formula; space group; system; method; remark; result; observed
In2BiAs(111) surface; P-4m2, tetragonal; -; r2SCAN+rVV10; perhaps lowered by a distortion; E_surf 0.60 J/m²; -
K2Nb3Br9; C2/m, monoclinic; -; a calculation of effective masses (r2SCAN on HSE06's structure, without spin-orbit coupling); -; separation ΔE between the top valence band and the next lower band at the hole band edge 0.89 eV; -
Cu2ZnSiSe2S2; C2, monoclinic; temperature: 300; Boltzmann equation in r2SCAN; -; "average lattice thermal conductivity at 300 K (r2SCAN) 4.91 W m-1 K-1; r2SCAN BTE phonon thermal conductivity κ_ph in the direction of poorest heat conduction at 300 K 4.68 W m-1 K-1; anisotropy factor κ_lat(max)/κ_lat(min) at T = 300 K from the BTE with the r2SCAN meta-GGA 1.13; mean relative phonon linewidth at 300 K (BTE, r2SCAN) 2.68 %; fraction of the phonon thermal conductivity carried by interband tunneling at 300 K (r2SCAN BTE) 2.05 %"; -
spinel Hf3N4; -; -; r2SCAN; -; computed direct band gap 1.45 eV; "Hf3N4 (cubic Th3P4 type, I-43d): band gap = 1.8 eV (nearly direct; spectroscopy combined with theory, soft X-ray spectroscopy)"
Hg3BeSe4; P-43m, cubic; -; r2SCAN; -; LTC in the direction of easiest heat flow at 300 K from the phonon Boltzmann equation at the r2SCAN level 0.86 W m-1 K-1; -
Sc2TeO6; P42/mnm; -; r2SCAN; -; incompressibility 189 GPa; -
ThTc2Si2; I4/mmm; (105) surface; r2SCAN; -; E_surf 1.72 J/m²; -
Fe5Al6; Immm; no spin; r2SCAN; -; "ρ 5.35 g/cm³; cohesive energy (E_coh) 4.10 eV per atom; density of states at the Fermi level 1.351 per eV per atom"; -